| formula | symmetry | system | functional | density of states within about 0.4 eV of the Fermi energy [states/eV per atom] |
|---|---|---|---|---|
| intermetallic Zr₂Zn₃ | No. 127 | neutral vacancy on the zinc sublattice (4-fold site), 30-site supercell | vdW-DF2 | 0.611 |
| intermetallic LaGa₆ | No. 125 | - | r²SCAN+SOC | 0.230 |
| CaScAsO | Pmma | - | PBEsol | 0.031 |
| IrCoPbO₆ (iridium cobalt lead oxide) | No. 149 | neutral interstitial lead, 27-site supercell | PBEsol+U | 0.438 |